DFT results

gaseous PBr2, name: phosphorus dibromide by ωB97M-V//ωB97X-D3(BJ) -> P 3p AO contribution to the ionized MO (vertical ionization) 68 %, Br 4p AO contribution to the ionized MO (vertical ionization) 30 %, r<sub>rms</sub> of the orbital vacated on vertical ionisation 1.8 angstrom
gaseous P(NH2)2, name: diamidophosphorus by ωB97M-V//ωB97X-D3(BJ) -> P 3p AO contribution to the ionized MO (vertical ionization) 72 %, N 2p AO contribution to the ionized MO (vertical ionization) 21 %, r<sub>rms</sub> of the orbital vacated on vertical ionisation 1.6 angstrom
gaseous PH2(OMe), name: methoxyphosphine by ωB97M-V//ωB97X-D3(BJ) -> P 3p AO contribution to the ionized MO (vertical ionization) 64 %, P 3s AO contribution to the ionized MO (vertical ionization) 15 %, H 1s AO contribution to the ionized MO (vertical ionization) 11 %, O 2p AO contribution to the ionized MO (vertical ionization) 5 %, r<sub>rms</sub> of the orbital vacated on vertical ionisation 1.5 angstrom